Simulation summary

| Compound | System | Method | Spin polarisation near the Fermi level [%] | Maximum site-projected spin moment [μB] |
|---|---|---|---|---|
| CoFe | (110)-cut slab, about 8 Å thick, with Ni for the outermost Co | DFT (PBEsol) | -66.04 | 2.960 |